Calculated properties

Q: What does r2SCAN meta-GGA give for Cu1 O3 Ta1 in No. 167?
A: The splitting between the lowest and next conduction bands at the conduction band minimum is 1.01 eV, the smallest energy separation to the next band among states near the valence band maximum is 0.00 eV, the hole effective mass in the lightest direction is 2.94 m₀, the hole effective mass in the heaviest direction is 5.75 m₀, the depth of the highest opposite-spin valence state below the valence band maximum is 0.00 eV and the splitting between the top two valence bands at the VBM is 0.18 eV.

Q: What does r2SCAN meta-GGA give for Cs1 Pr1 S2 in No. 166?
A: The splitting between the lowest and next conduction bands at the conduction band minimum is 2.54 eV, the smallest energy separation to the next band among states near the valence band maximum is 0.00 eV, the hole effective mass in the lightest direction is 0.81 m₀, the hole effective mass in the heaviest direction is 3.99 m₀, the depth of the highest opposite-spin valence state below the valence band maximum is 0.00 eV and the splitting between the top two valence bands at the VBM is 0.00 eV.

Q: What does r2SCAN+rVV10 give for CdGa4Sb4Se in Cm?
A: The splitting between the lowest and next conduction bands at the conduction band minimum is 1.43 eV, the smallest energy separation to the next band among states near the valence band maximum is 0.04 eV, the hole effective mass in the lightest direction is 0.10 m₀, the hole effective mass in the heaviest direction is 1.48 m₀, the depth of the highest opposite-spin valence state below the valence band maximum is 0.00 eV and the splitting between the top two valence bands at the VBM is 0.13 eV.

Task: estimate the r2SCAN+rVV10 result for γ-indium(III) selenide.
Answer: splitting between the lowest and next conduction bands at the conduction band minimum 0.62 eV, smallest energy separation to the next band among states near the valence band maximum 0.00 eV, hole effective mass in the lightest direction 1.72 m₀, hole effective mass in the heaviest direction 2.56 m₀, depth of the highest opposite-spin valence state below the valence band maximum 0.00 eV and splitting between the top two valence bands at the VBM 0.14 eV

Q: What does r2SCAN+rVV10 give for Al1 Ga3 O6 in No. 148?
A: The splitting between the lowest and next conduction bands at the conduction band minimum is 2.85 eV, the smallest energy separation to the next band among states near the valence band maximum is 0.09 eV, the hole effective mass in the lightest direction is 3.44 m₀, the hole effective mass in the heaviest direction is 6.22 m₀, the depth of the highest opposite-spin valence state below the valence band maximum is 0.00 eV and the splitting between the top two valence bands at the VBM is 0.21 eV.

Q: What does r2SCAN+rVV10 give for Lu1 O3 Y1 in No. 62?
A: The splitting between the lowest and next conduction bands at the conduction band minimum is 0.65 eV, the smallest energy separation to the next band among states near the valence band maximum is 0.01 eV, the hole effective mass in the lightest direction is 1.25 m₀, the hole effective mass in the heaviest direction is 2.23 m₀, the depth of the highest opposite-spin valence state below the valence band maximum is 0.00 eV and the splitting between the top two valence bands at the VBM is 0.10 eV.

Q: What does r2SCAN meta-GGA give for As1 Hg1 Li1 O4 in No. 62?
A: The splitting between the lowest and next conduction bands at the conduction band minimum is 1.71 eV, the smallest energy separation to the next band among states near the valence band maximum is 0.00 eV, the hole effective mass in the lightest direction is 0.69 m₀, the hole effective mass in the heaviest direction is 16.07 m₀, the depth of the highest opposite-spin valence state below the valence band maximum is 0.00 eV and the splitting between the top two valence bands at the VBM is 0.05 eV.

Q: What does r2SCAN+rVV10 give for F1 Nb1 O4 Zr1 in No. 17?
A: The splitting between the lowest and next conduction bands at the conduction band minimum is 0.13 eV, the smallest energy separation to the next band among states near the valence band maximum is 0.00 eV, the hole effective mass in the lightest direction is 1.40 m₀, the hole effective mass in the heaviest direction is 6.56 m₀, the depth of the highest opposite-spin valence state below the valence band maximum is 0.00 eV and the splitting between the top two valence bands at the VBM is 0.06 eV.